Calculated properties

At the r²SCAN level, TaGa2(001) (#63) (terminated by a half-occupied layer of TaGa2, with TaGa2 beneath) shows an isotropic surface stress f (tensile positive) of 1.4 N/m. At the r²SCAN+rVV10 level, K2NaAlP2(010) (#72) (K-terminated, with P beneath) shows a surface energy of 0.3 J m⁻². At the HSE06 level, an oxygen monovacancy (V(O)) in Y3AlO6 (#36) (site multiplicity 8, Wyckoff letter b, coordinates 0.16, 0.02, 0.27) shows an ε(1-/2-) − E_v of 5.93 eV and an E_c − ε(1-/2-) of 0.15 eV. At the r²SCAN with HSE06 band edges level, an oxygen self-interstitial (O(i)) in strontium orthogermanate (Sr2GeO4) (#70) shows an ε(2+/1+) − E_v of 0.03 eV, an E_c − ε(2+/1+) of 5.21 eV, an ε(1+/0) − E_v of 0.99 eV, an E_c − ε(1+/0) of 4.24 eV, an ε(0/1-) − E_v of 2.70 eV and an E_c − ε(0/1-) of 2.54 eV. At the r²SCAN+rVV10 level, a random alloy of Sn0.486Ba0.514Te (Fm-3m) shows an E_form of -1.2 eV per atom. At the HSE06 level, a vacancy of Te next to a vacancy of Zn in ZnTe (F-43m) shows a net magnetic moment of the defect with charge 0 of 0 Bohr magnetons and a net magnetic moment of the defect with charge -2 of 0 Bohr magnetons. At the r²SCAN+rVV10 with HSE06 band edges level, a substitutional arsenic impurity at the selenium site (As(Se)) in Si2Se (#63) (Δμ at the growth limit of lowest defect ΔH_f) shows a formation energy (charge +1, Fermi level at VBM) of 1.27 eV, a formation energy (charge 0, Fermi level at VBM) of 0.76 eV and a formation energy (charge -1, Fermi level at VBM) of 1.14 eV. According to r²SCAN with HSE06 band edges, an oxygen monovacancy (V(O)) in BaSnGe3O9 (#188) (lattice site 6k, frac. coords. 0.4 0.27 0.25, growth environment most conducive to this defect) (remark: further charges may be stable; The perfect crystal gains by a distortion that a defect or a carrier set off in another calculation, so it is probably unstable at 0 K, and these numbers are for the undistorted form) has a formation energy with the Fermi level at midgap of 0.61 eV. According to r²SCAN, a random solid solution of TixZr1−xB2 (x = 0.5) (#191) has a heat of mixing of 43.7 meV/atom, a regular-solution interaction parameter of 0.525 eV per shared site, a volumetric mass density of 5.34 g/cm³ and a relative volume deviation from Vegard's law of 0.9 %. According to r²SCAN, cubic Laves phase ZrIr2(110) (Ir-terminated, with ZrIr beneath and, on the other side, ZrIr-terminated, with Ir beneath) has a mean surface energy γ of 2.16 J m⁻² and an average of the principal surface stresses (mean of both faces, tension positive) of 1.3 N/m. At the r²SCAN level, a (11-1) slab of two-layer pseudowollastonite (monocalcium silicate) (#15) (Ca-terminated, with O, SiO, O and Ca beneath) shows a surface energy of 0.9 J m⁻². According to r²SCAN with HSE06 band edges, a substitutional selenium impurity at the arsenic site (Se(As)) in RhSbAs (#14) (Δμ at the growth limit of lowest defect ΔH_f) (remark: further charges may be stable) has a formation energy with the Fermi level at midgap of 0.23 eV. At the r²SCAN level, the Ca_Si + Si_Ca antisite pair in β-calcium orthosilicate (charge: 0) (remark: ends as another defect, in which an exchanged atom lies far from the site that it was given) shows a total energy change on exchanging the positions of two nearby atoms of 5.80 eV. According to r²SCAN+rVV10 with HSE06 band edges, a titanium self-interstitial (Ti(i)) in Ba4TiSb4 (#137) has a ZPL position for hole capture by a center of charge +1 of 0.75 eV, a relaxation energy for hole capture in charge state +1 of 0.08 eV, a PL peak position for radiative hole capture by the +1 charge state of 0.68 eV and an emission FWHM at 300 K for hole capture in charge state +1 of 0.15 eV. At the r²SCAN level, Zr2Cr3Mn(110) (#12) (terminated by a half-occupied layer of Cr, with Zr beneath) shows an isotropic surface stress f (tensile positive) of 0.5 N/m. According to r²SCAN, vacancy-mediated oxygen diffusion on the nitrogen sublattice in aluminium nitride (AlN) (wurtzite, 2+ charge state) (remark: The guest and the vacancy have formal charges of one sign, so they may repel, and be kept together only by the definition; this method missed its lab check) has an E_m in the (0 0 1) plane of 4.55 eV. According to r²SCAN, a neutral Si vacancy in MgIr3Si7 (R-3c) (site 36f at 0.01 0.2 0.14, Si-rich) has a defect formation enthalpy ΔH_f of 2.0 eV. According to r²SCAN, a dilute Mn solute in TaN (P-62m) (remark: it replaces Ta; with a chemical potential of -1.69 eV for the replaced atom) has a ΔH_sol (elemental solute reference) of 0.15 eV. According to HSE06, α-sodium ferrite(10-11) (#166) (terminated by a half-occupied layer of Na, with O beneath, from the bulk band edges) has an ionization potential (IP) of 5.0 eV. At the r²SCAN with HSE06 band edges level, a sodium monovacancy (V(Na)) in disodium tetrasulfide (NaS2) (#122) (8d site (0.27, 0.25, 0.12), growth conditions most favorable to the defect) (remark: further charges may be stable) shows a formation energy (charge 0, Fermi level at VBM) of 0.78 eV and a formation energy (charge -1, Fermi level at VBM) of 1.86 eV. At the r²SCAN with HSE06 band edges level, Cu on In's site in CuAuIn2S4 (Fmm2) (remark: further charges may be stable) shows an unpaired-electron count n_unp at a net charge of 0 of 2, an unpaired-electron count n_unp at a net charge of -1 of 1 and an unpaired-electron count n_unp at a net charge of -2 of 0.00. At the HSE06 level, AgInAl4Se8(001) (#5) (AlSe-terminated, with Se beneath, from the bulk band edges) shows an ionization potential (IP) of 6.0 eV. According to r²SCAN with HSE06 band edges, antisite phosphorus on the gallium sublattice (P(Ga)) in ordered Ga0.75Al0.25P (#215) has an unpaired-electron count n_unp at a net charge of +2 of 0.00, an unpaired-electron count n_unp at a net charge of +1 of 1, an unpaired-electron count n_unp at a net charge of 0 of 0.00 and an unpaired-electron count n_unp at a net charge of -1 of 1. At the r²SCAN level, L21 Pd2HfAl(100) (terminated by 2 Pd, with HfAl beneath and, on the other side, HfAl-terminated, with 2 Pd beneath) shows a mean surface energy γ of 2.01 J m⁻² and an average of the principal surface stresses (mean of both faces, tension positive) of 2.9 N/m. According to HSE06, LiBa2GaS4(10-4) (#11) (terminated by a half-occupied layer of LiBa2GaS4, with LiBa2GaS4 beneath, from the bulk band edges) has a CBM depth below vacuum of 1.9 eV. According to r²SCAN, the ruthenium–terbium anti-site defect pair in terbium ruthenium phosphide Tb₅Ru₁₉P₁₂ (P-62m, #189) (charge: 0) has a total energy change on exchanging the positions of two nearby atoms of 3.13 eV. According to r²SCAN+rVV10 with HSE06 band edges, a substitutional magnesium impurity at the copper site (Mg(Cu)) in ordered CuIn0.5Ga0.5TeSe (#5) (site multiplicity 2, Wyckoff letter b, coordinates 0, 0.27, 0.5) has an ε(1+/0) − E_v of 0.97 eV and an E_c − ε(1+/0) of 0.01 eV. At the PBE0 level, a complex of a substitutional boron impurity at the beryllium site and a substitutional boron impurity at the beryllium site (B(Be)–B(Be)) in bromellite (beryllium monoxide) (remark: the host may rearrange around B_Be–B_Be(-4); B_Be–B_Be(-4) may not be converged) shows a binding energy for B(Be)[3-] + B(Be)[1-] ⇌ (B(Be)-B(Be))[4-] (energy cost of separating the pair) of 2.58 eV. At the r²SCAN level, Ce4NS3Cl3(100) (#36) (terminated by Cl (out of CeSCl), with CeS (out of CeSCl) and Ce2NSCl beneath) shows a magnetization integrated within the sphere around each topmost Ce atom of 0.94 Bohr magnetons. According to r²SCAN+rVV10, C8H8Cu3I3N6S (#2) has a computed lowest direct bandgap of 2.25 eV and a computed E_g (with SOC) of 2.12 eV. According to HSE06, a hydrogen interstitial (H(i)) in BaMo4O8(PO4)2 (#121) has an ε(1+/0) − E_v of 2.20 eV, an E_c − ε(1+/0) of 1.02 eV, an ε(0/1-) − E_v of 2.97 eV and an E_c − ε(0/1-) of 0.24 eV. According to r²SCAN, Y2Zr3Zn2(10-11) (#160) (terminated by a half-occupied layer of Zr, with Y beneath) has an E_vac − E_F of 3.1 eV.